Calculated properties

With PBEsol on r2SCAN+rVV10 geometries, we obtain for a vacuum-separated ZrO₂ (110) slab containing 12 cation planes and constructed from the non-centrosymmetric orthorhombic structure (space group Pca2_1) (polar axis along c, clean surfaces) (remark: not checked against measurements) a surface energy (mean of both faces) of 1.53 J/m2, an energy relative to the bulk monoclinic (P21/c) phase of 348.0 meV per cation, an energy of the crystal that it was cut from relative to the bulk monoclinic (P21/c) phase of 52.3 meV per cation and a magnitude of the difference between its faces' vacuum levels of 0.01 eV.
With one-shot HSE06 on r2SCAN+rVV10 orbitals and geometries, we obtain for a freestanding HfO₂ membrane with (001) faces and 4 cation layers, derived from the monoclinic P21/c polymorph (bare surfaces) (remark: not checked against measurements) a surface energy (mean of both faces) of 1.59 J/m2 and an energy relative to the bulk monoclinic (P21/c) phase of 654.4 meV per cation.
With one-shot HSE06 on r2SCAN+rVV10 orbitals and geometries, we obtain for a vacuum-separated Hf₀.₅Zr₀.₅O₂ (001) slab containing 8 cation planes and constructed from the non-centrosymmetric orthorhombic structure (space group Pca2_1) (polar direction c, Hf/Zr/Hf/Zr plane sequence, 1×2 slab cell, O²⁻ addition (positive face) and removal (negative face), 1 of each per 53 Å² cell) (remark: not checked against measurements) a surface energy (mean of both faces) of 1.83 J/m2, an energy relative to the bulk monoclinic (P21/c) phase of 444.9 meV per cation and an energy of the crystal that it was cut from relative to the bulk monoclinic (P21/c) phase of 66.7 meV per cation.